Computed values

monoclinic HfO2 [No. 14], Ba_Hf–Cu_i pair, charge +1, spin 1, about C1 symmetry, nucleus: Hf with 7 O at 2.03 to 2.37 Å, 3.35 Å from the atom with the most spin by r2SCAN on HSE06 geometries (remark: hardly checked against measurements for such a metal; the isotropic part lacks core polarization) => ¹⁷⁷Hf isotropic hyperfine parameter a_iso -11.2 MHz, dipolar ¹⁷⁷Hf hyperfine coupling constant T (A∥ = a_iso + 2T) 0.27 MHz